Compound  Symmetry  System  Functional  Remark  Result
adsorbed Al(CH3)3 on RhAl(110) (mixed Al/Rh termination, CH3 precoverage 7.9 nm⁻²)  -  1.01 nm² cell  RPBE//rev-vdW-DF2  the same calculation in rev-vdW-DF2 missed its lab check on clean surfaces; an adsorbed state may be short-lived  surface binding energy of the adsorbate, Eb (negative if bound) 0.17 eV
bare, unpassivated (100) TiN  -  C atom (bonded to H and C, and to Ti of the surface; one of 2 alike) of intact adsorbed C2H2, coverage 0.86 per nm²  r²SCAN ΔSCF on r²SCAN+rVV10 geometries  its lab check passed, but had no case like this  BE(C 1s) relative to the Fermi edge with single-line experimental calibration 282.36 eV
amorphous In2O3 (a-In2O3)  -  O atom (bonded to 4 In at 2.07 to 2.49 Å), defect-free, quenched sample 5  r²SCAN  such values missed their lab check; a learned potential made the glass  nuclear quadrupole coupling constant C_Q of ¹⁷O -1.31 MHz; electric field gradient asymmetry parameter 0.73
sinoite (Si2N2O)  -  Ni replacing Si (Ni_Si), net spin 4 μB at charge 0 and 3 μB at charge -1  HISS  the spin is unsure; such barriers missed their lab check, and real ones can be far lower  activation barrier for capture of a hole at charge -1, Marcus model 0.08 eV
indium zinc oxide (amorphous, 5 In per 1 Zn)  -  In atom (neighbours O at 2.15, 2.18, 2.19 and 2.19 Å; H at 1.84 Å; nearest metal Zn at 2.86 Å; 1.84 Å from the defect) at an O vacancy holding one H (charge -1; as H on metal; the missing O was bonded to 4 In; nearest metals In at 1.7 Å, In at 2.4 Å, In at 2.4 Å, In at 2.8 Å and Zn at 3.4 Å)  r²SCAN ΔSCF  not checked against measurements; a learned potential made the glass; metals trap two of the electrons, and in HSE06 such forms are almost never as stable as charge +1; without the cell's charged background, about 0.2 eV higher per unit of positive charge  ΔEB(In 3d) with respect to the pristine-film In average -0.19 eV
Ga2O3 monolayer in the α-In2Se3 structural family  -  relaxed from a polar start, fourfold metal below and sixfold above  PBEsol with spin-orbit coupling  not checked against measurements  valence-band maximum (VBM) at K vs. vacuum above the slab -8.568 eV; conduction band edge at Γ with respect to the vacuum level above the slab -7.113 eV
the product complex of the gas-phase ligand exchange Cu(iPr-amd) + TiCl4 → CuCl + Ti(iPr-amd)Cl3  -  singlet; iPr-amd: N,N'-diisopropylacetamidinate  PBE0-D3(BJ)//ωB97X-D3(BJ)  not checked against measurements  relative enthalpy ΔH at 298 K (isolated reactants taken as zero) -235.7 kJ mol⁻¹
indium gallium oxide (amorphous, 1 In per 5 Ga)  -  In atom (bonded to 5 O and 1 H; to 6 O without the defect; 2.08 Å from the defect) at interstitial H (charge -1; as H on metal; nearest metals Ga at 1.6 Å, In at 2.1 Å, Ga at 3.0 Å, Ga at 3.0 Å and Ga at 3.3 Å)  r²SCAN  not checked against measurements; a learned potential made the glass; usually not the lowest form at this charge; without the cell's charged background, about 0.2 eV higher per unit of positive charge; with the core hole its sign may differ  initial-state In 1s binding energy relative to the average for indium in the defect-free film -0.11 eV; In 1s BE shift (initial state only, same atom, defective minus pristine) -0.01 eV
single Sn-for-Si substitution 0.4 Å under the terminating Sc plane of ScSi(010)  -  axes c < a < b  rev-vdW-DF2  this method missed its lab check on pure metals  energy change on replacing one silicon atom with tin (source: solid α-tin, sink: solid silicon) 0.40 eV
non-crystalline SiO2 with 4.1 F atoms per square nanometre  -  etch step (*O)2SiF2 + Cl2(g) → (*O)SiClF2 + *OCl (Cl2 breaking the Si-O back bond; once the site has reacted with 1 HF), at a site where one Si atom starts bonded to F at 1.56, F at 1.57, O at 1.60, O at 1.60 Å, 1.45 nm² cell  r²SCAN+rVV10  one patch of a glass that a learned potential made; one site of one small amorphous model; the surface is metastable, as it has a lower form  zero-point energy contribution to the activation energy from the adsorbed state -0.02 eV; ΔZPE‡ (separated reactants → TS) 0.00 eV; zero-point correction to the adsorption energy before reaction 0.02 eV; ZPE(product) − ZPE(separated reactants) 0.01 eV
clean AlAs(110) surface  -  neutral Mg atom on Al's site, 1.36 nm² cell  r²SCAN+rVV10  this method missed its lab check; may include the trapping of the dopant's carrier  ΔE_seg from layer 6 to the surface layer, negative when the atom prefers the surface layer -0.61 eV; energy change on moving the atom from the sixth layer to the second layer -0.14 eV; segregation energy from the sixth atomic layer to the third atomic layer, negative if favourable -0.05 eV; segregation energy from the sixth to the fourth atomic layer, negative if favourable -0.01 eV
C-doped GaP (F-43m, 6.25% of P sites substituted, 1.5×10²¹ cm⁻³)  -  periodic array of neutral dopants, at the undoped r2SCAN lattice, no spin-orbit coupling  LAK on r²SCAN geometries  the same calculation in HSE06 missed its lab check  conductivity effective mass of the undoped host with the same number of holes in the rigid-band model 0.510 m0; bare plasma energy for the same number of holes in the rigid bands of the undoped host 2.04 eV
the reaction Si2Cl6* → SiCl2SiCl3* + Cl* on Co/Si-terminated CoSi(100) precovered with 2.6 Me-amd per nm²  -  1.56 nm² cell, Me-amd: N,N'-dimethylacetamidinate  r²SCAN+rVV10//rev-vdW-DF2  the same calculation in rev-vdW-DF2 missed its lab check on clean surfaces' barriers; the saddle has no imaginary mode on a rigid slab; the slab's lower magnetic state isn't used  barrier height from the adsorbed reactant to the transition state 0.17 eV; transition-state energy referenced to the vapour-phase reactant -1.31 eV
amorphous In-Zn oxide (In:Zn = 1:5)  -  Zn atom (bonded to 4 O; 3.70 Å from the defect) at interstitial H (charge -1; as a hydroxyl; nearest metals Zn at 2.5 Å, Zn at 2.5 Å, Zn at 2.6 Å, Zn at 2.7 Å and In at 2.9 Å)  HSE06 on r²SCAN geometries  such values missed their lab check; a learned potential made the glass; it may ionize in a larger cell; metals trap two of the electrons, and in HSE06 such forms are almost never as stable as charge +1; includes a lasting rearrangement of the glass  ⁶⁷Zn quadrupole coupling C_Q (eQV_zz/h) -24.0 MHz
the aqueous cleavage of the Si-N bond of Si(OSiH3)3-NHSiH3 (a cluster model of silicon oxynitride) by H2PO4⁻  -  3 further explicit waters, etchant at 1 mol/L, associative path  PBE0-D3(BJ)/SMD//B3LYP-D4  this method missed its lab check; the change with temperature is unreliable; ωB97M-V's Si-N barriers are far below those from measured etch rates  log10(k_Eyring/s⁻¹) per bond at 80 °C with 1 mol/L etchant 2.2; log10(k_Eyring/s⁻¹) per bond at 160 °C with 1 mol/L etchant 2.0
transition state of the gas-phase ligand exchange Mo(N(CH3)2)4 + Si2H6 → MoH(N(CH3)2)3 + CH3N(CH3)SiH2SiH3  -  triplet path, step 1 of 2  ωB97X-D3(BJ)  -  Si–N distance (bond formed in the reaction) 2.47 angstrom; Mayer bond order (MBO) of the Si–N bond created during the reaction 0.20
a single Re adatom on Cu(100)  -  -  PBEsol  the same calculation in r2SCAN+rVV10 missed its lab check on metal adatoms; functionals disagree on its spin  ΔE_ads from the free atom (negative = exothermic) -3.953 eV
amorphous Si3N4 functionalized with NH2 (4.3/nm²) and NH (4.3/nm²)  -  etch step (*N)SiF3 + H2O(g) → *NH + SiF3(OH)(g) (H2O breaking the last Si-N back bond; once the site has reacted with 2 HF), at the Si that starts bonded to F at 1.57, F at 1.58, F at 1.59 and N at 1.68 Å, whose 1.68 Å bond breaks, 1.16 nm² cell  HSE06-D3(BJ)//r²SCAN+rVV10  its edge-sharing tetrahedra may be unusually reactive; one patch of a glass that a learned potential made; one site of one small amorphous model; the reference surface relaxed to a lower form; the surface is metastable, as it has a lower form  computed Eg (thin slab with surface states, after the step, any gaseous product desorbed) 4.64 eV; vacuum-aligned highest occupied level of the product slab, free of gaseous products -5.45 eV; slab LUMO energy vs. vacuum after reaction, with any gas-phase product removed -0.80 eV
gas-phase reaction Hf(CH3O)(MeCp)2(CH3) + SiH3NHSiH3 → Hf(N(SiH3)2)(CH3O)(MeCp)2 + CH4  -  second reactant: a molecular model of an imide bridge; surface modeled: silicon nitride  r²SCAN-D4//ωB97X-D3(BJ)  not checked against measurements  activation enthalpy at 298 K relative to the separated reactants on the singlet surface 64.0 kJ mol⁻¹
clean Ti(0001)  -  surface Ti atom (bonded to H and 9 Ti; level with the adsorbate-free surface's top heavy atom; one of 2 alike) beside reacted EtSH (split into C2H5S (on Ti) and H (on Ti)), coverage 0.84 per nm²  r²SCAN+rVV10  other products may be lower  bond length d(Ti-H) 1.95 angstrom; shortest Ti–Ti bond length 2.75 angstrom; d_max(Ti–Ti) 2.97 angstrom
clean Ru(0001)  -  band of the torsion of CH3 bonded to three Ru (one mode per cell) at the reacting site after the step NMe2* → NMe* + CH3* (earlier: NMe2 is adsorbed alone), 1.0 nm² cell  r²SCAN+rVV10  such values missed their lab check in r2SCAN+rVV10; the product may have lower forms  harmonic normal-mode frequency 489 cm^-1; harmonic frequency ω of the deuterated analog (D for H) 348 cm^-1
perovskite (CaTiO3)_8 containing 1 Ca-site Nd and 1 Ti-site Al  -  one quasi-random cell, stress-free  r²SCAN+rVV10  not checked against measurements; the perovskite cell's tilts and polarity may come from its cation order  ΔEf w.r.t. 0.875 CaTiO3 + 0.125 NdAlO3 (both perovskite) 27.0 meV per formula unit
Si_Ti at the coincidence-site interface between C54 TiSi2(001) and wz-AlN(000-1) terminated by N  -  most stable site, one antisite atom per 0.79 nm², matched at 4:9 surface cells, rotated by 0.1°, AlN strained by 2.5% and 1.9%, with a the shortest axis and c the longest  r²SCAN  an idealized interface, with no sites tried inside the AlN  Si antisite to nearest N separation 1.86 angstrom; nearest-neighbour Si-Si distance of the antisite atom 2.46 angstrom; Si antisite Bader charge 0.42 e; Voronoi cell volume of the Si antisite atom 14.0 Å³
CuAl2  I4/mcm, #140  Ru-C pair (Ru on Cu's site and interstitial C), θ phase structure, 96-site supercell  r²SCAN  not checked against measurements; only an order of magnitude, with no vibrational entropy  log₁₀ Keq for the pairing reaction X + Y ⇌ XY at 100 °C (dilute limit, concentrations normalized per host atom) 3.9; log₁₀ Keq for the pairing reaction X + Y ⇌ XY at 400 °C (dilute limit, concentrations normalized per host atom) 2.7
amorphous In-Ga oxide (In:Ga = 2:1)  -  O atom (bonded to 1 In and 2 Ga; 2.28 Å from the defect) at interstitial H (charge -1; as a hydroxyl; nearest metals In at 2.5 Å, In at 2.6 Å, In at 2.7 Å, Ga at 2.8 Å and Ga at 3.1 Å)  r²SCAN  such values missed their lab check; a learned potential made the glass; metals trap two of the electrons, and in HSE06 such forms are almost never as stable as charge +1; includes a lasting rearrangement of the glass  nuclear quadrupole coupling constant C_Q of ¹⁷O 5.52 MHz; electric field gradient asymmetry parameter 0.29
atomic sulfur adsorbed on the silicon-terminated (021) surface of ZrSi2  -  axes c < a < b, 1.6 S atoms/nm², most stable site  BEEF-vdW on rescaled rev-vdW-DF2 geometries  the same calculation in rev-vdW-DF2 missed its lab check on pure metals  S adsorption energy E_ads referenced to gas-phase H2S minus H2 (negative values are exothermic) -1.99 eV
GaN  -  Mn replacing Ga paired with B replacing Ga (Mn_Ga–B_Ga), charge +1, C1 symmetry, local vibrational mode: the 5th highest of 10, in a phonon gap  r²SCAN  its lab check passed, but had no case like this  mode frequency (harmonic) 514 cm^-1; mode wavenumber in the harmonic approximation (defect B as B-10 rather than B-11) 516 cm^-1
2×1 reconstruction of clean Si0.25Ge0.75(001)  -  band of the bend of SiH bonded to two Ge and Si (2 modes per cell) at the reacting site after the step SiH3CH3(g) → SiH2CH3* + H* (at the two atoms of one dimer (bare Si and bare Si)), 2.5 nm² cell  PBEsol  the product may have lower forms  ω_harm (intensity-weighted mean) 573 cm^-1
bare α-Al2O3(1-102)  -  surface O atom (bonded to H and 3 Al; donating an H bond to O; 0.1 Å above the adsorbate-free surface's top heavy atom) beside reacted acetic acid (split into C2H3O2 (on Al) and H (on O)), coverage 0.82 per nm²  r²SCAN ΔSCF on r²SCAN+rVV10 geometries  other products may be lower  O 1s core ionization energy (relative to the vacuum level of the surface with no adsorbate, calibrated using one experimental peak) 538.13 eV; O 1s chemical shift referenced to the substrate's own O 1s line 2.12 eV; O 1s initial-state shift vs. the substrate line 1.49 eV; ΔBE_final(O 1s) vs. substrate peak 0.63 eV
Langmuir–Hinshelwood step cyclo[CCCH2CHCHCHCHCH](a) + O(a) → cyclo[CCCH2CHCCHCHCH](a) + OH(a) over Rh(100)  -  -  harmonic transition-state theory on rev-vdW-DF2  this method missed its lab check on barriers  lg(kf/s⁻¹) at 200 °C, site-normalised, unit coverages -0.3; lg(kf/s⁻¹) at 300 °C, site-normalised, unit coverages 2.0; lg(kf/s⁻¹) at 400 °C, site-normalised, unit coverages 3.6; log₁₀(k_−1/s⁻¹), reverse step, per site with θ = 1 for each reacting adsorbate, T = 300 °C 2.1
Ge(100)-(2×1), with one H on each dimer atom  -  etch step (*Ge)2(*GeH)GeCl + Cl(g) → (*Ge)2GeCl2 + *GeH• (Cl• breaking the Ge-Ge dimer bond), 1.28 nm² cell  rev-vdW-DF2//r²SCAN+rVV10  not checked against measurements; without the halogen atom's spin-orbit coupling  reaction energy from the separated reactants to the product -1.88 eV
Sc-doped wurtzite Zn0.67Mg0.33O with Sc on 8.33% of cation sites and charge-compensating vacancies on 4.17% of cation sites  -  stress-free, one quasi-random Zn26Mg16Sc4O48 cell  r²SCAN+rVV10  not checked against measurements  longitudinal bulk acoustic wave velocity along the c axis, open circuit 5.84 km s⁻¹